Formula & Symmetry & System & Theory & Maximum atom-resolved spin moment [μ_B] \\
\hline
Pd2CrO6 & C2/m, #12 & 2D sheet, 1 layer & HISS & 1.833 \\